{"compound": "Pd/Si-terminated Fe2P-type Pd2Si(0001) with one adsorbed H atom per cell", "system": "cut with its top layer 1.75 Å above the next (Pd/Si) layer, termination variant 1, 145 Å² surface cell", "method": "PBEsol + Boltzmann transport", "remark": "the same calculation in r2SCAN missed its lab check on pure metals", "complement of the specularity parameter, 1 - p (0 for specular scattering)": 0.226, "thickness-normalised excess resistivity Δρ·d for one surface of a thick film [μΩ cm nm]": 11.71, "cross section for diffuse scattering per defect [Å²]": 23.9, "ρt (defective) − ρt (clean), scaled to an areal defect density of 1 nm⁻² [μΩ cm nm]": 12.38}
{"compound": "fcc Ir(211) with a flat, clean surface", "system": "primitive surface cell", "method": "LAK + Boltzmann transport", "remark": "the same calculation in r2SCAN missed its lab check", "complement of the specularity parameter, 1 - p (0 for specular scattering)": 0.677, "resistivity size-effect coefficient per surface, Δρ × t, thick-film limit, average over current directions [μΩ cm nm]": 4.66, "excess resistivity × film thickness per surface, thick-film limit, for current flow along [01-1] [μΩ cm nm]": 3.54, "excess resistivity × film thickness per surface, thick-film limit, for current flow along [1-1-1] [μΩ cm nm]": 5.78, "surface diffuseness 1 − p of the unrelaxed structure (0 = fully specular)": 0.688, "surface-scattering contribution to the resistivity–thickness product per surface, thick-film limit, for fully diffuse scattering (p = 0) [μΩ cm nm]": 6.89}
{"compound": "L12 Al3Zr(111) under a thin melt-quenched Al2O3 layer", "system": "layer of 52 atoms per nm², mean of 2 samples, 116 Å² surface cell", "method": "r2SCAN + Boltzmann transport", "remark": "this method missed its lab check on pure metals; a learned potential made the layer; a wider cell would probably scatter more", "complement of the specularity parameter, 1 - p (0 for specular scattering)": 0.619, "thickness-normalised excess resistivity Δρ·d for one surface of a thick film [μΩ cm nm]": 10.86}
{"compound": "body-centred cubic molybdenum (110) substrate with a thin melt-quenched Al2O3 coating", "system": "layer of 49 atoms per nm², mean of 2 samples, 112 Å² surface cell", "method": "PBEsol + Boltzmann transport", "remark": "the same calculation in r2SCAN missed its lab check; a learned potential made the layer", "complement of the specularity parameter, 1 - p (0 for specular scattering)": 0.647, "resistivity size-effect coefficient per surface, Δρ × t, thick-film limit, average over current directions [μΩ cm nm]": 6.63, "excess resistivity × film thickness per surface, thick-film limit, for current flow along [001] [μΩ cm nm]": 7.32, "excess resistivity × film thickness per surface, thick-film limit, for current flow along [1-10] [μΩ cm nm]": 5.94}